{"formula": "the gas-phase ligand exchange AlHCl2 + AlH3 → AlH2Cl + AlH2Cl", "xc": "ωB97M-V//ωB97X-D3(BJ)", "remark": "not checked against measurements; no saddle was found, and the real rate may be far lower", "log10 P_rxn per collision (upper limit, 200 °C, high-P limit)": -0.1, "log10 P_rxn per collision (upper limit, 300 °C, high-P limit)": -0.1, "log10 P_rxn per collision (upper limit, 400 °C, high-P limit)": -0.1}
{"formula": "a bilayer of GaSe-type GaInSe2 (Se-Ga-In-Se from the bottom) on ZrSe2 sliding from AbC AccA to AbC BaaB stacking", "case": "sites lettered from the bottom, anions in capitals, strained to a common lattice", "xc": "LDA", "remark": "not checked against measurements", "peak sliding shear stress from AbC AccA stacking [MPa]": 426}
{"formula": "diamond cubic Si", "sg": "Fd-3m", "case": "N on Si's site next to Pt on Si's site, net spin 0 μB at charge +1 and 1 μB at charge 0", "xc": "HISS + one-dimensional multiphonon theory with HSE06 coupling", "remark": "one charge is never the lowest (negative U); from an extrapolated curve; other routes probably dominate; such values missed their lab check badly, and real capture can be far faster", "σn(T = 300 K) for direct multiphonon capture of an electron at a defect of charge +1 [cm²]": 3e-23}
{"formula": "monoclinic ZrO2", "case": "germanium–magnesium defect pair (Ge_Zr–Mg_Zr), charge -1, spin 1/2, about C1 symmetry, nucleus: Zr with 7 O at 2.04 to 2.29 Å, 6.69 Å from the atom with the most spin", "xc": "DD-PBE0 on HSE06 geometries", "remark": "this charge is never the stable one; the isotropic part is numerically unsure by about 3 MHz; the isotropic part lacks core polarization", "⁹¹Zr isotropic hyperfine coupling constant [MHz]": -1.15}
{"formula": "non-crystalline In-Zn oxide of metal composition In:Zn = 1:5", "case": "Zn atom (bonded to 4 O; 3.78 Å from the defect) at an O vacancy (charge +2; the missing O was bonded to 4 Zn; nearest metals Zn at 1.9 Å, Zn at 1.9 Å, Zn at 2.1 Å, Zn at 2.3 Å and Zn at 3.4 Å)", "xc": "HSE06 on r²SCAN geometries", "remark": "such values missed their lab check; a learned potential made the glass; includes a lasting rearrangement of the glass", "⁶⁷Zn quadrupole coupling constant (C_Q) [MHz]": 20.4}
{"formula": "O vacancy near the a-Al2O3/ZnO(11-20) interface", "case": "site in the amorphous Al2O3 film, 2.1 Å off interface 1, CN = 3 (Al)", "xc": "HSE", "remark": "one site in one model; a charge may be bound only by the small cell; this method missed its lab check", "isotropic Al-27 hyperfine coupling constant of the atom with the largest spin density, charge state +1 [MHz]": 132.0}
{"formula": "single Ti adatom on bare TiN(111), ending in Ti", "xc": "transition-state theory on rev-vdW-DF2", "remark": "the same calculation in r2SCAN+rVV10 missed its lab check on barriers; the search for paths was incomplete; only a scale, as the barrier is under 3 kT", "hopping rate per path in the easiest direction at 250 °C [s⁻¹]": 2.8e+11, "hopping rate per path in the easiest direction at 400 °C [s⁻¹]": 4.5e+11}
{"formula": "ZB GaAs", "case": "gallium–vacancy defect pair (Ga_As–V_As), net magnetization 0 μB (q = +1), 1 μB (q = 0), metastable geometry for q = 0", "xc": "DD-r²SCAN", "remark": "such values missed their lab check", "vertical PL energy, conduction band electron captured by the defect at q = +1 [eV]": 0.19, "vertical excitation energy from the defect level to the CBM, initial charge state 0 [eV]": 1.22, "vertical optical emission energy, defect to valence band, charge 0 before capture [eV]": 0.13, "vertical photoionisation energy for hole release from charge state +1 [eV]": 1.16}